| Compound | Space group | Case | Method | Remark | Result |
|---|---|---|---|---|---|
| Si4C | R-3m, No. 166 | (11-20) facet, film 3.5 angstroms in thickness | AM05 | doubtful | N(E) within ~0.2 eV of EF 0.242 states/eV per atom |
| Mg2Au3Bi | P4/mmm, No. 123 | (101) facet, film 6.3 angstroms in thickness | optB88-vdW | doubtful | N(E) within ~0.2 eV of EF 0.393 states/eV per atom |
| CoPt3Cu3 | R3m | (11-20) surface, 5.3 Å film | GGA-PBEsol | - | N(E) within ~0.2 eV of EF 1.122 states/eV per atom; spin polarization near EF -22.63 %; highest spin moment of any atom 1.868 Bohr magnetons |
| Au6AgIn3 | P21/m, No. 11 | (010) facet, film 4.6 angstroms in thickness | HSE | - | N(E) within ~0.2 eV of EF 0.261 states/eV per atom |
| Ag2CuIn4 | C2/m, No. 12 | - | r²SCAN-L | - | N(E) within ~0.2 eV of EF 0.381 states/eV per atom |
| TiVCrMn | F-43m, No. 216 | (110) facet, film 8.2 angstroms in thickness | r²SCAN+rVV10 | - | N(E) within ~0.2 eV of EF 1.220 states/eV per atom |
| ordered Hf0.5Zr0.5B2 | P6/mmm, No. 191 | (11-20) facet, film 9.4 angstroms in thickness | optB88-vdW | - | N(E) within ~0.2 eV of EF 0.460 states/eV per atom |
| SrAgAl2Si | Imm2 | (100) surface, 8.4 Å film | DFT-LDA | - | N(E) within ~0.2 eV of EF 0.440 states/eV per atom |